First-principles data

PBE gives ZrTiO4 (space group Pc) (-0.75% uniaxial strain along [100]) (remark: doubtful) a hole mass (harmonic mean over directions) of 2.718 m_e.
rSCAN gives Ge5SnN8 (space group Pm) (remark: doubtful) a hole mass (harmonic mean over directions) of 5.715 m_e.